Computed values

Q: What does HSE06 ΔSCF on r2SCAN geometries give for a Zn atom (neighbours O at 2.01, 2.06, 2.10 and 2.25 Å; H at 1.63 Å; nearest metal Zn at 3.14 Å; 1.63 Å from the defect) at an O vacancy with one H 2.1 Å away (charge -1; as H on metal; the missing O was bonded to 2 In and 2 Zn; the metals nearest to the vacant site are Zn at 1.7 Å, In at 2.0 Å, Zn at 2.3 Å, In at 2.6 Å and Zn at 2.6 Å) in amorphous indium-zinc oxide (1:3 In:Zn) (remark: not checked against measurements; a learned potential made the glass; it may ionize in a larger cell; metals trap two of the electrons, and in HSE06 such forms are almost never as stable as charge +1; without the cell's charged background, about 0.2 eV higher per unit of positive charge)?
A: The core-level Zn 2p binding-energy shift (relative to its element's mean in the defect-free film) is -0.24 eV.

Q: What does HSE06 ΔSCF give for a Zn atom (bonded to 4 O at 1.91 to 2.07 Å; 2.3 Å from the defect's centre; 1.5 Å into the amorphous HfO2 from the interface) at an O vacancy (charge +2; 3.1 Å into the amorphous HfO2 from the interface) in a stack of amorphous InGaZn4O7 capped with amorphous HfO2 (remark: atoms' shifts narrowly missed their lab check; one small model of the interface; includes a wider rearrangement of the stack; includes this model's interface dipole)?
A: The core-level Zn 2p binding-energy shift (relative to the mean line inside the amorphous InGaZn4O7 without the defect) is 0.26 eV.

Q: What does LAK ΔSCF on r2SCAN geometries give for a Zn atom (with a share of the trapped electrons; neighbours O at 1.96, 1.99 and 2.02 Å; nearest metal Zn at 2.49 Å; 4.01 Å from the defect) at interstitial H (charge -1; as a hydroxyl; nearest metals Zn at 2.5 Å, Zn at 2.6 Å, Zn at 2.6 Å, In at 2.7 Å and In at 2.7 Å) in amorphous indium-zinc oxide (1:2 In:Zn) (remark: not checked against measurements; a learned potential made the glass; it may ionize in a larger cell; metals trap two of the electrons, and in HSE06 such forms are almost never as stable as charge +1; includes a lasting rearrangement of the glass; without the cell's charged background, about 0.2 eV higher per unit of positive charge)?
A: The core-level Zn 2p binding-energy shift (relative to its element's mean in the defect-free film) is -0.35 eV.

Task: estimate the HSE06 ΔSCF on r2SCAN geometries result for a Zn atom (neighbours O at 1.93, 1.94, 1.95 and 1.97 Å; nearest metal Ga at 3.10 Å) in amorphous In-Ga-Zn oxide (In:Ga:Zn = 1:2:1) (defect-free, quenched sample 6) (remark: not checked against measurements; a learned potential made the glass).
Answer: core-level Zn 2p binding-energy shift (relative to its element's mean in the defect-free film) -0.45 eV

Task: estimate the r2SCAN ΔSCF result for a Zn atom (neighbours O at 1.94 and 1.95 Å; H at 1.75 Å; nearest metal Zn at 2.67 Å; 1.56 Å from the defect) at an O vacancy holding one H (charge -1; as H on metal; the missing O was bonded to 1 In and 2 Zn; nearest metals Zn at 1.6 Å, Zn at 1.8 Å, In at 1.8 Å, In at 2.8 Å and Zn at 2.8 Å) in amorphous multicomponent oxide with In, Ga and Zn cations in a mole ratio of 1:1:4 (remark: not checked against measurements; a learned potential made the glass; metals trap two of the electrons, and in HSE06 such forms are almost never as stable as charge +1; without the cell's charged background, about 0.2 eV higher per unit of positive charge).
Answer: core-level Zn 2p binding-energy shift (relative to its element's mean in the defect-free film) 0.40 eV

Task: estimate the r2SCAN ΔSCF result for a metal with a share of the trapped electrons at an O vacancy (charge 0) in amorphous multicomponent oxide with In, Ga and Zn cations in a mole ratio of 1:3:2 (remark: not checked against measurements; a learned potential made the glass; some sites include a lasting rearrangement of the glass).
Answer: core-level Zn 2p binding-energy shift (relative to its element's mean in the defect-free film, mean over 7 sites where that is Zn) -0.01 eV, core-level Zn 2p binding-energy shift (relative to its element's mean in the defect-free film, lowest of 7 sites where that is Zn) -0.31 eV, core-level Zn 2p binding-energy shift (relative to its element's mean in the defect-free film, highest of 7 sites where that is Zn) 0.26 eV and scatter (1σ) of the core-level Zn 2p binding-energy shift (over 7 sites where that is Zn) 0.20 eV

Q: What does LAK ΔSCF on r2SCAN geometries give for a Zn atom (neighbours O at 1.96, 2.00 and 2.01 Å; H at 1.60 Å; nearest metal Zn at 2.73 Å; 1.6 Å from the defect) at an O vacancy holding one H (charge -1; as H on metal; the missing O was bonded to 1 Ga and 2 Zn; nearest metals Zn at 1.6 Å, Ga at 1.7 Å, Zn at 2.1 Å, Zn at 3.2 Å and Ga at 3.3 Å) in amorphous multicomponent oxide with In, Ga and Zn cations in a mole ratio of 1:1:2 (remark: not checked against measurements; a learned potential made the glass; it may ionize in a larger cell; metals trap two of the electrons, and in HSE06 such forms are almost never as stable as charge +1; without the cell's charged background, about 0.2 eV higher per unit of positive charge)?
A: The core-level Zn 2p binding-energy shift (relative to its element's mean in the defect-free film) is -0.11 eV.

Q: What does HSE06 ΔSCF on r2SCAN geometries give for a Zn atom (neighbours O at 1.93, 1.94, 1.99 and 2.05 Å; nearest metal Zn at 2.68 Å; 2.5 Å from the defect) at interstitial H (charge +1; as a hydroxyl; nearest metals Ga at 2.4 Å, Zn at 2.5 Å, Ga at 2.6 Å, Ga at 3.0 Å and Ga at 3.1 Å) in amorphous Ga-Zn oxide (Ga:Zn = 2:1) (remark: not checked against measurements; a learned potential made the glass; without the cell's charged background, about 0.2 eV higher per unit of positive charge)?
A: The core-level Zn 2p binding-energy shift (relative to its element's mean in the defect-free film) is 0.14 eV.

Task: estimate the LAK ΔSCF on r2SCAN geometries result for a Zn atom (neighbours O at 1.90, 1.92 and 1.92 Å; nearest metal Zn at 3.12 Å; 2.57 Å from the defect) at an O vacancy (charge +2; the missing O was bonded to 1 Ga and 3 Zn; nearest metals Zn at 2.0 Å, Zn at 2.4 Å, Zn at 2.6 Å, Ga at 2.6 Å and Zn at 3.0 Å) in amorphous gallium-zinc oxide (1:5 Ga:Zn) (remark: not checked against measurements; a learned potential made the glass; without the cell's charged background, about 0.2 eV higher per unit of positive charge).
Answer: core-level Zn 2p binding-energy shift (relative to its element's mean in the defect-free film) 0.77 eV

Task: estimate the HSE06 ΔSCF on r2SCAN geometries result for a Zn atom (with a share of the trapped electrons; neighbours O at 2.05, 2.07 and 2.12 Å; nearest metal Zn at 2.38 Å; 1.41 Å from the defect) at an O vacancy with one H 4.0 Å away (charge -1; as H on metal; the missing O was bonded to 1 Ga and 2 Zn; the metals nearest to the vacant site are Zn at 1.4 Å, Zn at 1.7 Å, Ga at 2.1 Å, Ga at 3.1 Å and Zn at 3.2 Å) in amorphous gallium-zinc oxide (1:2 Ga:Zn) (remark: not checked against measurements; a learned potential made the glass; metals trap two of the electrons, and in HSE06 such forms are almost never as stable as charge +1; without the cell's charged background, about 0.2 eV higher per unit of positive charge).
Answer: core-level Zn 2p binding-energy shift (relative to its element's mean in the defect-free film) -0.15 eV

Q: What does LAK ΔSCF on r2SCAN geometries give for a Zn atom (neighbours O at 1.97, 2.10, 2.12 and 2.14 Å; H at 1.65 Å; nearest metal Zn at 2.67 Å; 1.65 Å from the defect) at an O vacancy holding one H (charge -1; as H on metal; the missing O was bonded to 1 In and 3 Zn; nearest metals In at 1.6 Å, Zn at 2.0 Å, Zn at 2.0 Å, Zn at 2.2 Å and Zn at 3.1 Å) in amorphous multicomponent oxide with In, Ga and Zn cations in a mole ratio of 2:1:3 (remark: not checked against measurements; a learned potential made the glass; it may ionize in a larger cell; metals trap two of the electrons, and in HSE06 such forms are almost never as stable as charge +1; without the cell's charged background, about 0.2 eV higher per unit of positive charge)?
A: The core-level Zn 2p binding-energy shift (relative to its element's mean in the defect-free film) is -0.18 eV.

Task: estimate the LAK ΔSCF on r2SCAN geometries result for a Zn atom (neighbours O at 1.94, 1.96, 1.99 and 2.07 Å; nearest metal Zn at 2.76 Å; 2.83 Å from the defect) at interstitial H (charge +1; as a hydroxyl; nearest metals In at 2.5 Å, Zn at 2.5 Å, Zn at 2.6 Å, Zn at 2.8 Å and Zn at 2.8 Å) in amorphous indium-zinc oxide (1:5 In:Zn) (remark: not checked against measurements; a learned potential made the glass; includes a lasting rearrangement of the glass; without the cell's charged background, about 0.2 eV higher per unit of positive charge).
Answer: core-level Zn 2p binding-energy shift (relative to its element's mean in the defect-free film) 0.03 eV

Q: What does LAK ΔSCF on r2SCAN geometries give for a Zn atom (neighbours O at 1.88, 1.94, 2.03 and 2.12 Å; nearest metal Ga at 2.81 Å; 2.55 Å from the defect) at an O vacancy (charge +2; the missing O was bonded to 1 Ga and 2 Zn; nearest metals Zn at 2.5 Å, Zn at 2.5 Å, Ga at 2.8 Å, Ga at 3.1 Å and Ga at 3.4 Å) in amorphous gallium-zinc oxide (1:1 Ga:Zn) (remark: not checked against measurements; a learned potential made the glass; includes a lasting rearrangement of the glass; without the cell's charged background, about 0.2 eV higher per unit of positive charge)?
A: The core-level Zn 2p binding-energy shift (relative to its element's mean in the defect-free film) is 0.40 eV.